First-principles data

r²SCAN+U gives SrBiVO<sub>5</sub> (Pbca, No. 61) (element: Li) an average binding energy E<sub>b</sub> of Li inserted into the lattice voids of 0.53 eV, an average Li intercalation voltage of 0.53 V, a volumetric swelling on lithium uptake of 0.9 % and an energy above competing phases after full Li insertion of 36 meV per atom.
DFT (LDA) predicts that W<sub>3</sub>Si<sub>4</sub> (I4/mmm, No. 139) has a bulk modulus K of 254 GPa.
hybrid DFT (HSE06) gives Gd(SeO3)Cl (Pnma) a calculated E<sub>g</sub> of 6.0 eV.
DFT (r2SCAN) predicts that the (110) surface of SmIr3P (I4mm) has an electron work function of 4.2 eV.
DFT (r2SCAN) predicts that PbAl2S4 (Cccm) has a D<sub>calc</sub> of 3.95 g/cm^3, an energy relative to competing phases of 12 meV per atom and an E<sub>coh</sub> per atom of 4.24 eV per atom. When PbAl2S4 (tetragonal) is measured, the density is 4.05 g/cm³ (X-ray density).
r²SCAN0 gives Lu<sub>8</sub>Y<sub>7</sub>SbO<sub>24</sub> (P-3m1, No. 164) a magnetization M of 0.0 μB/atom.
r²SCAN, against HSE06's band edges gives interstitial S in wolframite InTaO4 (P2/c) a donor ionisation energy (E<sub>C</sub> − E<sub>D</sub>) of 2.63 eV, an acceptor transition level relative to the valence band maximum of 3.66 eV and a depth ΔE of the deepest defect level from the closer of E<sub>c</sub> and E<sub>v</sub> of 2.63 eV.
r²SCAN+U predicts that Sr<sub>3</sub>MnTiO<sub>7</sub> (Cmcm, No. 63) has a largest atom-resolved magnetic moment of 2.55 μB, a net magnetization of 0.00 T and an energy by which FM order is favored over the best competing order of -12 meV per magnetic atom.